{"compound": "gas-phase reaction Ba(dmamp)2 → Ba(dmamp) + dmamp", "system": "dmamp: 1-dimethylamino-2-methyl-2-propoxo", "method": "ωB97M-V//PBE0-D3(BJ)", "remark": "not checked against measurements", "enthalpy of bond dissociation at 298 K [kJ/mol]": 437.6, "Gibbs free energy of reaction at 298 K and 1 bar [kJ/mol]": 373, "Gibbs free energy of reaction at 500 K and 1 bar [kJ/mol]": 325, "Gibbs free energy of reaction at 700 K and 1 bar [kJ/mol]": 278}
{"compound": "α-cristobalite SiO2(101) with 4.9 single silanols per nm²", "system": "reaction O-Hf(NEtMe)3* + H2O + H2O → O-Hf(NEtMe)2(OH)* + HNEtMe + H2O (co-reactant's ligand exchange; following O-H* + Hf(NEtMe)4 → O-Hf(NEtMe)3* + HNEtMe; the grafted Hf is bonded to one O and one OH of the surface), 1.63 nm² cell", "method": "r2SCAN+rVV10", "remark": "not checked against measurements", "E_ads of both co-adsorbed molecules before reaction (negative if bound) [eV]": -1.33, "reaction energy from separated reactants to separated products [eV]": -0.41, "energy of the separated products relative to the separated reactants, at the best site found [eV]": -0.62, "reaction energy to the adsorbed product state, referenced to the separated reactants, before desorption [eV]": -1.60, "energy cost of releasing both volatile products from the surface into the gas phase [eV]": 1.19}
{"compound": "CHCHCCHCH adsorbed on δ-Ni2Si(100) (b < a < c setting) with Ni termination", "method": "rev-vdW-DF2", "remark": "this method missed its lab check", "energy of formation from CH4(g) and H2(g) [eV]": 5.63}
{"compound": "bare Mo(110)", "system": "reaction [C4H9O3P]H* + Ru(EtCp)2 → [C4H9O3P]Ru(EtCp)* + EtCpH (Ru(EtCp)2 = bis(ethylcyclopentadienyl)ruthenium) at a full inhibitor layer of butylphosphonic acid (bound by BuPO3H2 → PC4H10O3* + ½ H2; 5.9 per nm²), 1.54 nm² cell, gas at 10 Pa", "method": "transition-state theory on rev-vdW-DF2//r2SCAN+rVV10", "remark": "not checked against measurements; a structure isn't fully relaxed; from a constrained structure, not a true saddle; with estimated vibrations", "activation energy of the reaction from the adsorbed state, from the local Arrhenius slope at 250 °C [eV]": 7.86, "log10 of the first-order rate constant for reaction of the adsorbed species, in s⁻¹, at 250 °C": -62.8, "decadic logarithm of the reaction probability per incident molecule at 250 °C": -77.8}
{"compound": "gas-phase EI fragmentation W(OH) + e⁻ → [OH]⁺ + W + 2e⁻", "method": "ωB97M-V//ωB97X-D3(BJ)", "remark": "not checked against measurements; includes a large, rough spin-orbit shift; a ground state's spin is unsure", "0 K thermochemical limit for the reaction [eV]": 17.63}
{"compound": "slab of orthorhombic Hf0.5Zr0.5O2 between the (001) faces of two tungsten electrodes, with a further 6.0 O atoms per square nanometre", "system": "added O atom (bonded to 4 W at 1.95 to 2.12 Å; in the electrode's outer plane that the polarization points away from) at interstitial O (in the electrode's outer plane that the polarization points away from) in a stack", "method": "r2SCAN ΔSCF", "remark": "atoms' shifts narrowly missed their lab check; one small model of the interface; the stack has a lower, rebuilt form; the oxide's binding energies are probably too high", "O 1s binding energy relative to the Fermi level, calibrated to one measured line [eV]": 532.12}
{"compound": "a shorted capacitor of polar (Pca21) ZrO2 (001) between Ti-ended TiN(111) electrodes", "system": "6 cation planes thick, rock-salt TiN strained to fit the film, abrupt single-domain model, polarization counted from cubic fluorite", "method": "RPBE on r2SCAN+rVV10 geometries", "remark": "the same calculation in r2SCAN+rVV10 missed its lab check; the film is so thin that its interfaces distort its middle; a band edge may be pinned at the Fermi level; includes any change in the interface's bonding", "switching-induced shift of the electron injection barrier (P away from minus toward the electrode) [eV]": 0.24}
{"compound": "the aqueous conversion of [Hf(C6H5O7)(OH)2(H2O)2]⁻ (capped octahedral, singlet, ligand bound by 1 alcohol O and 2 carboxyl O, protonated at carboxyl O) to [Hf(C6H5O7)(OH)2(H2O)]⁻ (octahedral, singlet, ligand bound by 1 alcohol OH and 2 carboxyl O, protonated at coordinated alcohol O)", "system": "balanced by liquid water; ligand, in any protonation state: citrate", "method": "ωB97M-V/SMD//B3LYP-D4 with no outer waters", "remark": "not checked against measurements", "standard-state Gibbs free energy change (25 °C) [kJ/mol]": -1.8}
{"compound": "amorphous HfO2 with 6.7 OH per nm²", "system": "reaction PH2(tBu) → PH(tBu)* + H* (PH2(tBu) = (tert-butyl)phosphine), 1.19 nm² cell, gas at 10 Pa", "method": "transition-state theory on rev-vdW-DF2//r2SCAN+rVV10", "remark": "this method missed its lab check on sticking probabilities; from a constrained structure, not a true saddle; one patch of a glass that a learned potential made; other bonds change too; the product can fall back, so it assumes a further step that takes 1 s; with estimated vibrations", "log10 of net reaction events per site per second at 150 °C, disregarding competing reactions": -24.8, "log10 of net reaction events per site per second at 250 °C, disregarding competing reactions": -22.7, "log10 of net reaction events per site per second at 350 °C, disregarding competing reactions": -21.3, "log10 of net reaction events per site per second at 450 °C, disregarding competing reactions": -20.2}
{"compound": "bare Ir(111)", "system": "N atom (in H3N2; bonded to 2 H and N, and to Ir of the surface) of the adsorbed product of the step N2H4 → NHNH2* + H* (N2H4 dissociates at a bond to H), coverage 0.98 per nm²", "method": "PBEsol ΔSCF on r2SCAN+rVV10 geometries", "remark": "not checked against measurements; the product may have lower forms", "chemical shift of the nitrogen 1s binding energy relative to N with 2 H and one N as neighbours in N2H4 vapour after adding the work function of the surface without adsorbate [eV]": 0.46}
{"compound": "cleavage of the Ge–H bond in the GeH(SiH3)F–H cluster model of SiGe by OH⁻ in aqueous solution", "system": "with 3 extra explicit water molecules and 1 M etchant, via an associative route", "method": "ωB97M-V/C-PCM//B3LYP-D4", "remark": "this method missed its lab check; no saddle was found, so a constrained structure stands in for it; in ωB97M-V/SMD it lies below a neighboring minimum, so is no barrier from that side", "Gibbs free energy of TS2 (Ge–H bond cleavage) relative to the separated reactants at 25 °C [kJ/mol]": 86.4}
{"compound": "clean Si(111)-2×2 with adatoms", "system": "band of the rock of BH3 bonded to Si (2 modes per cell) at the reacting site after the step B2H6(g) → BH3* + BH3(g) (at an adatom and the nearest rest atom (bare Si and bare Si)), 1.5 nm² cell", "method": "PBEsol", "remark": "the product may have lower forms", "intensity-weighted band centre (harmonic) [cm-1]": 552}
{"compound": "H-covered Si(001)-2×1", "system": "reaction Si2H6(g) + H* → SiH3* + SiH4(g) (exchange with a surface group; the molecule's Si atom gives one of its own H atoms to the leaving group, and takes the surface's) at a surface Ge atom next to Si, 2.36 nm² cell", "method": "ωB97M-V//r2SCAN+rVV10 with a CCSD(T) cluster correction", "remark": "not checked against measurements; a higher saddle may lie on the way", "transition-state energy relative to the adsorbed state [eV]": 2.09, "ETS relative to separated reactants [eV]": 1.60, "reverse barrier relative to an intermediate state [eV]": 2.37, "energetic span of the reaction path, desorption included (largest rise from any state to a later one) [eV]": 2.09}
{"compound": "InEt3 adsorbed on bare β-Ga2O3(010)", "system": "molecular adsorption, coverage 0.73 nm⁻²", "method": "r2SCAN+rVV10", "remark": "partly dissociated, with a bond stretched by over 18%; the surface is metastable, as it has a lower form; at best metastable, as a reacted form is lower in r2SCAN+rVV10; a bond of the surface opens", "closest bonding distance of adsorbate In to surface O [angstrom]": 2.20, "closest bonding distance of adsorbate C to surface Ga [angstrom]": 1.98, "largest change in In–C bond distance upon adsorption [angstrom]": 0.547}
{"compound": "H-covered Si0.75Ge0.25(001) 2×1 surface, epitaxially strained by −1.0% to match Si", "system": "reaction H* + H* → H2(g) (recombinative desorption) at neighbouring atoms of two dimers in one row (Ge-H and Ge-H), surface cell area 2.36 nm²", "method": "rev-vdW-DF2//r2SCAN+rVV10", "remark": "not checked against measurements; its electronic state is in doubt; one random arrangement of the alloy", "ΔEr to the adsorbed product state, prior to desorption [eV]": 1.41, "desorption energy of the gaseous product [eV]": 0.13}
{"compound": "bare α-Al2O3(0001)", "system": "N atom (in C6H18N3Zr; bonded to 2 C and Zr, and to Al of the surface; one of 2 alike) of reacted ZrCp(NMe2)3 (split into C6H18N3Zr (on Al and O) and C5H5 (on Al)), coverage 0.73 per nm²", "method": "r2SCAN+rVV10", "remark": "other products may be lower", "minimum N–C bond length [angstrom]": 1.47, "longest N–C bond [angstrom]": 1.48, "N-Zr bond distance [angstrom]": 2.34, "N–Al(surf) bond length [angstrom]": 1.91, "vertical offset Δz from the highest non-H atom of the pre-adsorption surface [angstrom]": 2.2}
{"compound": "Rh", "space_group": "Fm-3m", "system": "in tension along [110], other stresses relaxed", "method": "r2SCAN", "bond length d of the most stretched Rh–Rh pair at a tensile strain of 10% [angstrom]": 2.956, "bond length d of the most stretched Rh–Rh pair at a tensile strain of 11.2% [angstrom]": 2.989, "bond length d of the most stretched Rh–Rh pair at a tensile strain of 12.5% [angstrom]": 3.023}
{"compound": "Sc3Rh5B2", "space_group": "P4/mbm", "system": "r2SCAN-relaxed structure", "method": "PBEsol + Boltzmann transport with a constant mean free path", "remark": "the same calculation in r2SCAN missed its lab check; so anisotropic that a polycrystal's value can lie far from the mean", "1/(e·abs(mean RH)) at 295 K [×10²² cm⁻³]": 0.643, "Hall mobility at 295 K normalized to a 1 nm mean free path [cm² V⁻¹ s⁻¹]": 5.71}
{"compound": "4H-SiC", "system": "silicon–carbon divacancy (V_Si–V_C), 4H polytype, charge -2, on the Si site with 4 C at 1.88 to 1.89 Å and the C site with 4 Si at 1.88 to 1.90 Å, atom: C with 3 Si at 1.77 to 1.79 Å, 2.1 Å from the defect", "method": "HSE06 ΔSCF on r2SCAN geometries", "remark": "such values missed their lab check", "C 1s XPS chemical shift vs. the equivalent site in the defect-free crystal [eV]": -2.68, "C 1s core-level binding energy shift relative to the average over C sites in the perfect crystal [eV]": -2.70}
{"compound": "gas-phase dissociative ionization e⁻ + Ta(NtBu)(NH2)3 → Ta(NH2)3⁺ + NtBu + 2 e⁻", "method": "B2GP-PLYP-D3(BJ)//ωB97X-D3(BJ)", "remark": "not checked against measurements", "0 K thermochemical limit for the reaction [eV]": 11.99}
{"compound": "Ge(100) (2×1) surface with two H per dimer, one on each dimer atom", "system": "reaction Ge-H* + SiCl4 → Ge-SiCl3* + HCl (ligand exchange on a hydrogen-ended surface), surface cell area 1.28 nm²", "method": "RPBE//r2SCAN+rVV10", "remark": "not checked against measurements", "transition-state energy relative to the adsorbed state [eV]": 1.99, "ETS relative to separated reactants [eV]": 2.38, "reverse barrier from the adsorbed products [eV]": 1.44, "energetic span of the reaction path, desorption included (largest rise from any state to a later one) [eV]": 2.38}
{"compound": "amorphous Ga-Zn mixed oxide with a molar Ga-to-Zn ratio of 1:5", "system": "O atom (bonded to 1 Ga and 2 Zn; 3.18 Å from the defect) at an O vacancy holding one H (charge -1; as H on metal; the missing O was bonded to 1 Ga and 3 Zn; nearest metals Zn at 1.4 Å, Zn at 1.9 Å, Zn at 2.0 Å, Ga at 2.3 Å and Zn at 3.3 Å)", "method": "HSE06 on r2SCAN geometries", "remark": "such values missed their lab check; a learned potential made the glass; it may ionize in a larger cell; metals trap two of the electrons, and in HSE06 such forms are almost never as stable as charge +1", "C_Q(¹⁷O) [MHz]": 5.66}
{"compound": "the gas-phase dissociation Ta(O)H(OiPr)2⁻ → Ta(O)H(OiPr)⁻ + OiPr", "method": "ωB97M-V//ωB97X-D3(BJ)", "remark": "not checked against measurements; the ion is at best metastable; a dipole-bound anion wouldn't show in this basis", "energy change on dissociation at 0 K [eV]": 4.36}
{"compound": "W(110) with adsorbed WOBr", "method": "detailed balance with unit sticking on r2SCAN+rVV10//rev-vdW-DF2", "remark": "the same calculation in rev-vdW-DF2 missed its lab check on binding energies", "log10 of the thermal desorption rate constant k_des in s⁻¹ at 200 °C": -53.3, "log10 of the thermal desorption rate constant k_des in s⁻¹ at 300 °C": -40.7, "log10 of the thermal desorption rate constant k_des in s⁻¹ at 400 °C": -31.9}
{"compound": "amorphous InGaZnO4 (cooled at 270 K/ps)", "system": "In atom (bonded to 6 O; 2.92 Å from the defect) at interstitial H (charge -1; as a hydroxyl; nearest metals Zn at 2.6 Å, In at 2.7 Å, In at 2.7 Å, In at 2.7 Å and In at 2.9 Å)", "method": "r2SCAN", "remark": "not checked against measurements; a learned potential made the glass; it may ionize in a larger cell; metals trap two of the electrons, and in HSE06 such forms are almost never as stable as charge +1; without the cell's charged background, about 0.2 eV higher per unit of positive charge; with the core hole its sign may differ", "In 1s binding energy shift in the initial-state approximation, relative to the In mean in the pristine film [eV]": -0.46, "initial-state ΔBE(In 1s) vs. the same atom without the defect [eV]": -0.09}
{"compound": "amorphous In-Ga-Zn oxide (In:Ga:Zn = 1:4:1)", "system": "metal with a share of the trapped electrons at interstitial H (charge -1; with two electrons trapped on metals)", "method": "LAK on r2SCAN geometries", "remark": "such values missed their lab check, which had only other elements; a learned potential made the glass; some sites may ionize in a larger cell; most sites include a lasting rearrangement of the glass; most sites are probably less stable than at charge +1", "mean absolute nuclear quadrupole coupling constant C_Q of indium-115 across 9 sites where that atom is indium [MHz]": 338, "¹¹⁵In quadrupole coupling e²qQ/h (C_Q), smallest magnitude among 9 sites occupied by In [MHz]": 175, "highest absolute value of C_Q(¹¹⁵In) across 9 sites occupied by indium [MHz]": 505, "1σ scatter of absolute ¹¹⁵In C_Q values over 9 sites occupied by In [MHz]": 98}
{"compound": "ZnO", "space_group": "P63mc", "system": "I1 stacking fault on (0001), with 2×10²⁰ free electrons per cm³", "method": "HSE06 on r2SCAN geometries", "remark": "not checked against measurements", "fault energy per unit area [mJ/m²]": 39.6}
{"compound": "one Co atom on free-standing pristine monolayer 1H-MoTe2", "method": "rev-vdW-DF2 on r2SCAN+rVV10 geometries", "remark": "not checked against measurements; a trap on the path costs more to leave", "permeation barrier across the sheet, referenced to the landing site [eV]": 0.71}
{"compound": "[Pt(OH)4(H2O)2](aq) + H⁺(aq) + Cl⁻(aq) = [PtCl(OH)3(H2O)2](aq) + H2O", "method": "ωB97M-V/SMD//B3LYP-D4 with no outer waters and a literature proton hydration energy", "remark": "not checked against measurements, and ωB97M-V/SMD's mean absolute error on binding constants is 8.1 log units", "log K at 25 °C": 12.7, "ΔrG° at 25 °C [kJ/mol]": -72.3}
{"compound": "wurtzite ZnO with Mg on 50% of the cation sites", "system": "(0001) film at 0% biaxial strain, one quasi-random Zn24Mg24O48 cell, single domain", "method": "r2SCAN+rVV10", "remark": "not checked against measurements", "elastic stiffness constant C11 [GPa]": 207, "elastic stiffness constant C12 [GPa]": 119, "elastic stiffness constant C13 [GPa]": 107, "elastic stiffness constant C33 [GPa]": 182, "elastic stiffness constant C44 [GPa]": 47}
{"compound": "e + PtO(OH) → OH + PtO+ + 2e (dissociative ionization, gas phase)", "method": "r2SCAN-D4//ωB97X-D3(BJ)", "remark": "not checked against measurements", "0 K thermochemical limit for the reaction [eV]": 13.60}
{"compound": "zinc-blende GaAs", "space_group": "F-43m", "system": "titanium on the gallium site, most stable geometry for each charge state", "method": "r2SCAN", "lowest eigenvalue of the elastic dipole tensor in charge state 0 (positive for lattice expansion) [eV]": 2.1, "intermediate principal elastic dipole component, charge 0 (sign convention: positive = expansive) [eV]": 2.1, "largest principal value of the elastic dipole tensor in charge state 0 (positive for lattice expansion) [eV]": 3.8}